First-principles data

With HSE, we obtain for Cr on Ga's site in InGaZnO4 (P2/m) (Ga and Zn ordered in rows, charge +1, spin 1, about Cs symmetry, nucleus: O with 1 Cr at 1.81 Å, 1 Ga at 1.95 Å and 1 Zn at 2.06 Å, 1.81 Å from the atom with the most spin, mean of 2 alike) a smallest-magnitude principal value of the ¹⁷O hyperfine tensor of 5.09 MHz, a ¹⁷O A-tensor eigenvalue of intermediate magnitude of -8.73 MHz, a principal component of A(¹⁷O) with the largest absolute value of 9.68 MHz and a core-polarization contribution to the ¹⁷O isotropic hyperfine coupling constant of -0.19 MHz.

Calculations on thermal ALD of Rh on Rh(111) from Rh(acac)3, then N2H4 (doses: 10 Pa for 2 s then 100 Pa for 10 s, with 5 s purges, acac: acetylacetonate) with a mean-field microkinetic model on RPBE//rev-vdW-DF2 (worse than guessing on published processes) (remark: this model missed its lab check; the model has no sink for the precursor's carbon, so any that stays limits growth; no growth of Rh; that may be false, as this functional puts deposition too far uphill) yield a net Rh GPC at 100 °C of 0.00 atoms/nm², a net Rh GPC at 200 °C of 0.00 atoms/nm², a net Rh GPC at 300 °C of 0.00 atoms/nm² and a net Rh GPC at 400 °C of 0.00 atoms/nm².

Calculations on the P self-interstitial (P_i) in zinc-blende GaP (in its lowest form at each charge) with HSE (remark: not checked against measurements) yield a V_rel (q = 0) of 21.8 Å³, a (dE_f/dε_∥)_min over orientations, (001) biaxial strain, tension positive, q = 0 of -146 meV/%, an upper bound over defect orientations of the formation energy change per unit tensile biaxial strain in the (001) plane, defect charge 0 of -117 meV/%, a lowest slope of formation energy vs. tensile strain among defect orientations, uniaxial stress along [110], charge 0 of -118 meV/% and a highest slope of formation energy vs. tensile strain among defect orientations, uniaxial stress along [110], charge 0 of 4 meV/%.

With r²SCAN, we obtain for a Ta–N defect pair (Ta_Hf–N_i) in baddeleyite-type HfO2 (charge 0, at a 3-fold site of O, C1 symmetry, atom: the defect's N, with 1 O, 1 Ta and 2 Hf as neighbours) an on-site IFC along the stiffest principal axis (rest of the lattice fixed) of 32.5 eV/Å², an on-site force constant along the intermediate principal axis (all other atoms fixed) of 17.1 eV/Å² and a smallest eigenvalue of the on-site force-constant matrix with all other atoms held fixed of 9.97 eV/Å².

Calculations on a Hf–vacancy defect pair (Hf_Si–V_N) in β-Si3N4 (charge +1, on the N site with 3 Si at 1.73 Å, atom: N with 2 Si at 1.70 to 1.71 Å and 1 Hf at 1.98 Å, 2.0 Å from the defect) with r²SCAN ΔSCF (remark: such values missed their lab check) yield a nitrogen 1s core-electron binding energy minus its value at the same site in the defect-free lattice of -0.22 eV, a N 1s core-level shift with respect to the site-averaged pristine bulk value of -0.12 eV, a N 1s initial-state CLS vs. the equivalent site in defect-free bulk of 0.04 eV and a final-state term of the N 1s CLS (referenced to the equivalent site in the defect-free bulk) of -0.26 eV.

With ωB97X-D3(BJ), we obtain for gaseous CrCp2 (name: bis(cyclopentadienyl)chromium) a Hirshfeld partial charge on chromium of 0.36 e, a charge on each cyclopentadienyl moiety by Hirshfeld partitioning of -0.18 e, a spin population (Hirshfeld) of the chromium atom of 1.86 and a Hirshfeld spin population on each cyclopentadienyl ligand of 0.07.

With RPBE//rev-vdW-DF2, we obtain for CH3CH(a) → CH2CH(a) + H(a) on the Co(0001) facet (remark: not checked against measurements) an energy of reaction with all species adsorbed separately of 0.07 eV.

Calculations on *SiHN(C(CH3)(NCH3))(CH3) → *Me-amd + *SiH over Ru(10-11) (Me-amd: N,N'-dimethylacetamidinate) with harmonic transition-state theory on RPBE//rev-vdW-DF2 yield a lg(k_fwd/s⁻¹) at 200 °C of 9.9, a lg(k_fwd/s⁻¹) at 300 °C of 10.5, a lg(k_fwd/s⁻¹) at 400 °C of 10.9 and a log₁₀(k_−1/s⁻¹), reverse step, per site with θ = 1 for each reacting adsorbate, T = 300 °C of 4.7.

With RPBE + defect scattering theory, we obtain for Sn on Al's site in NiAl (Pm-3m) (remark: not checked against measurements) a dρ_0/dc (c → 0) of 0.714 μΩ cm per at.%.

With r²SCAN on r²SCAN+rVV10 geometries, we obtain for a Cl atom (in Cl3Hf; bonded to Hf, and to 2 Zn of the surface) of reacted HfCl4 (split into Cl3Hf (on F, O and Zn) and Cl (on Zn)) on fluorinated wurtzite ZnO(10-10), with 11.9 F per nm² (coverage 0.75 per nm²) (remark: the surface is metastable, as it has a lower form; other products may be lower) a ground-state Bader charge of Cl of -0.62 e, a QTAIM charge of Cl in the presence of the core hole, including the hole's charge of 0.04 e and an adsorbate Bader electron gain in the core-hole state (overstates charge transfer) of 0.27.

With r²SCAN-D4/SMD//B3LYP-D4, we obtain for the splitting of the silicon–hydrogen bond of Si(GeH3)F2–H (a cluster mimicking SiGe) by HF dissolved in water (3 further explicit waters, etchant at 1 mol/L, associative path) (remark: this method missed its lab check; the change with temperature is unreliable) a log10 of the per-bond transition state theory rate in s⁻¹ at 80 °C in 1 M etchant of 6.5.

With r²SCAN, we obtain for an O atom (bonded to 4 In; 3.48 Å from the defect) at interstitial H (charge -1; as a hydroxyl; nearest metals In at 2.6 Å, In at 2.6 Å, In at 2.6 Å, In at 2.7 Å and In at 3.4 Å) in amorphous InGaZnO_x (In/Ga/Zn molar ratio 10/1/1) (remark: such values missed their lab check; a learned potential made the glass; it may ionize in a larger cell; metals trap two of the electrons, and in HSE06 such forms are almost never as stable as charge +1) a ¹⁷O C_Q of 2.24 MHz and an EFG tensor asymmetry of 0.72.

With RPBE//rev-vdW-DF2, we obtain for a (101)-oriented TiSi surface (Pnma) (outer planes as cut: Si/TiSi/Ti/Ti at depths of 0.0/0.4/1.4/1.8 Å, axes: 6.5 × 3.6 × 5.0 Å) (remark: not checked against measurements) a vacuum work function of 4.55 eV.

Calculations on the reaction AlH(CH3)2Cl* + RuCl3* → Al(CH3)2Cl* + RuHCl3* on Al-terminated RuAl(100) with harmonic transition-state theory on optB88-vdW//rev-vdW-DF2 (remark: the same calculation in rev-vdW-DF2 missed its lab check on barriers; a bond is so stretched that an adsorbate may be little more than its pieces; the barrier may be far too high, as the path may not begin at the reactant's lowest pose) yield a common logarithm of the rate constant of the forward reaction in s⁻¹ per site, at 200 °C and unit coverages of 2.6, a common logarithm of the rate constant of the forward reaction in s⁻¹ per site, at 300 °C and unit coverages of 4.2 and a common logarithm of the rate constant of the forward reaction in s⁻¹ per site, at 400 °C and unit coverages of 5.2.

With r²SCAN, we obtain for InP (F-43m) (in biaxial tension in (111), equal strains in the plane, free along its normal) (remark: on a k-mesh that may miss the band edges) a computed band gap at 22% biaxial strain of 0.00 eV, a computed band gap at 24% biaxial strain of 0.00 eV and a computed band gap at 26% biaxial strain of 0.00 eV.

With transition-state theory on RPBE-D3(0) on r²SCAN+rVV10 geometries, we obtain for Ne/SiO2 (one atom on a pristine free-standing hexagonal bilayer) (remark: not checked against measurements; rough, by a factor of ten or more; no tunnelling) a common logarithm of the passage rate in s⁻¹ through one opening from gas at 1 bar and 25 °C of 0.7 and a common logarithm of the passage rate in s⁻¹ through one opening from gas at 1 bar and 400 °C of 4.0.

Calculations on the aqueous conversion of [Hg(C3H4N2)(H2O)5]²⁺ (octahedral, singlet, ligand bound by 1 ring N, protonated at ring N) to [Hg(C3H4N2)(H2O)4]²⁺ (trigonal bipyramidal, singlet, ligand bound by 1 ring N, protonated at ring N) (balanced by liquid water; ligand, in any protonation state: pyrazole) with ωB97M-V/SMD//B3LYP-D4 with 12 explicit outer waters and a learned potential's vibrations (remark: not checked against measurements; unsure by about 10 kJ/mol) yield a standard Gibbs energy change at 25 °C of 7.0 kJ mol⁻¹.

With ωB97X-D3(BJ), we obtain for the gas-phase silylation NiCp2 + SiH4 → Ni(SiH3)Cp + CpH a r(Ni–C) of the reacting bond in the first reactant of 2.19 angstrom, a Mayer bond order of the reacting Ni-C bond in the first reactant of 1.87, an atomic charge of Ni in the first reactant from Hirshfeld population analysis of 0.23 e, a second reactant's reacting H–Si bond length of 1.48 angstrom and a BO_Mayer(H–Si) of the reacting bond in reactant 2 of 0.96.

With a collision-limit estimate on r²SCAN-D4//PBE0-D3(BJ), we obtain for the gas-phase reaction GaCpMe2 → GaMe2 + Cp (remark: not checked against measurements) a log10(k∞,max/s⁻¹) at 200 °C of -10.8, a log10(k∞,max/s⁻¹) at 300 °C of -5.5 and a log10(k∞,max/s⁻¹) at 400 °C of -1.8.

With r²SCAN+rVV10, we obtain for pseudomorphic V on Au(111) (2 monolayers) an electronic work function (EWF) of 3.78 eV, a shortest interfacial bond length to substrate Au of 2.76 angstrom, an atoms-in-molecules (AIM) charge per atom of the first layer of 0.45 e, a surface-layer spin moment per atom, magnitude, from Hirshfeld analysis of 2.00 μ_B and a top-layer d-band center, ε_d − E_F of 0.98 eV.

With ωB97X-D3(BJ), we obtain for the gas-phase reaction Si(OCH3)3(CH2CH2CH3) + SiH(NH2)3 → SiH(OCH3)2(CH2CH2CH3) + Si(NH2)3(OCH3) (second reactant: a molecular model of a hydride on nitride; surface modeled: silicon nitride) a newly formed Si–H bond distance in product 1 of 1.49 angstrom, a Mayer bond order (MBO) of the newly formed Si–H bond in the first product of 0.96, a net atomic charge of Si in the first product by Hirshfeld partitioning of 0.45 e, an interatomic distance R(Si-O) of the newly created bond in the second product of 1.65 angstrom, a BO_Mayer(Si–O) of the new bond in product 2 of 1.14 and a Hirshfeld charge on Si in the second product of 0.49 e.

Calculations on interstitial O in amorphous In-Ga oxide (In:Ga = 1:1) (at a site where it rests at charge 0 as a peroxide ion, with O bonded to Ga at 1.90 Å, In at 2.43 Å, and O bonded to In at 2.12 Å, In at 2.14 Å) with HSE06 (relaxed in HSE06) (remark: a learned potential made the glass; not checked against measurements, and a related check on crystals missed; one site in one model) yield a correlation energy U of -0.72 eV.

With HSE, we obtain for a magnesium divacancy (V_Mg–V_Mg) in MgO (Fm-3m) (charge -2, spin 1, about D2h symmetry, nucleus: O with 4 Mg at 2.04 to 2.11 Å, with the most spin, mean of 2 alike) an integrated p spin density inside the atomic PAW sphere of 0.657 electrons.

Calculations on the SiCl2(NiPr2) + Cl⁻ channel of DEA to gaseous SiCl3(NiPr2) with ωB97M-V//ωB97X-D3(BJ) (remark: not checked against measurements) yield a reaction threshold energy from thermochemistry at 0 K of 1.26 eV.

With rev-vdW-DF2, we obtain for C out-diffusion at the Ir(100) surface (1.7 C atoms/nm², from its most stable site 2.15 to 4.3 Å deep to that up to 2.15 Å deep) (remark: the real surface reconstructs, unlike this one) an energy barrier for the entire pathway, neglecting zero-point vibrational energy of 1.85 eV, a zero-point energy (ZPE) contribution to the activation barrier of -0.01 eV and a ν_0(300 °C) of 7e+12 s⁻¹.

With optB86b-vdW on r²SCAN geometries, we obtain for vacancy-assisted Ag migration in TaSi2 (P6222) (on Ta's site, paired with a vacancy of Ta, rich limits set by the pure elements or spontaneous vacancies, ignoring other compounds) (remark: the same calculation in r2SCAN missed its lab check; an upper bound; a lower path may be missing; diffusion in real samples may be far faster) an activation energy for diffusion including vacancy formation in the tantalum-rich limit of 8.26 eV and an activation energy for diffusion including vacancy formation in the silicon-rich limit of 6.90 eV.

With r²SCAN-D4/SMD//B3LYP-D4, we obtain for the aqueous Si(OH)3-CH2SiH3 + H3O⁺ acid hydrolysis reaction (Si–C cleavage, cluster model of SiC or SiCO) (1 further explicit water, etchant at 1 mol/L, dissociative path) (remark: this method missed its lab check; with so few waters the separated reactants lie too high, so the etchant seems too reactive) a relative Gibbs energy of the pre-reactive complex (25 °C, separated reactants as zero) of 19.2 kJ mol⁻¹, a Gibbs free energy of the first transition state (H transfer) relative to the separated reactants at 25 °C of 139.7 kJ mol⁻¹, a free energy ΔG of the first reaction intermediate (scissile bond intact) relative to the separate reactants at 25 °C of 115.3 kJ mol⁻¹, a ΔG(INT2) vs. separated reactants (bond broken, site left vacant, 25 °C) of 89.2 kJ mol⁻¹ and a Gibbs free energy of the product complex relative to the separated reactants at 25 °C of -33.4 kJ mol⁻¹.

With DD-RSH-CAM, we obtain for N in an interstitial position (N_i) in 2H-WSe2 (remark: a lower state may be missing; this method missed its lab check) an ε(0/-1) − E_v of 0.71 eV and an E_c − ε(0/-1) of 0.79 eV.

Calculations on the reaction SiBrCH3* → CH3* + SiBr* on Si-terminated hexagonal MoSi2(10-11) with rev-vdW-DF2 (remark: not checked against measurements) yield an energy of reaction with all species adsorbed separately of -0.17 eV.

Calculations on atomic H adsorbed on Mo(110) precovered with 12.5 CO per nm² (1.12 nm² cell) with RPBE//rev-vdW-DF2 (remark: the same calculation in rev-vdW-DF2 missed its lab check on clean surfaces) yield a formation energy E_f with respect to gaseous H2 of 0.02 eV and an adsorption energy difference from the bare surface (positive if weaker) of 0.60 eV.

Calculations on MoO2Cl2 on Si(110) terminated by one H atom per surface Si atom (coverage 0.80 per nm², reacted: MoO2HCl2 (with H from the surface, on Si)) with r²SCAN+rVV10 (remark: not checked against measurements; other products may be lower) yield a reactive adsorption energy relative to the gas-phase molecule (negative = exothermic) of -0.59 eV.

With rev-vdW-DF2, we obtain for CH3C(ads) → CH2C(ads) + H(ads) on Si-terminated PtSi(011) (axes b < a < c) (remark: this method missed its lab check; the surface itself rearranges) a barrier height from the adsorbed reactant to the transition state of 0.90 eV.